Simulation summary

Compound; Symmetry; Theory; Result
ScMg5Ag4; P4/mmm; r2SCAN; magnetic moment 0.05 μB per atom
PtLa2O2; I4/mmm, no. 139; r2SCAN; "quadrupole coupling size (O) 0.485 MHz; highest NQR line (O) 0.145 MHz"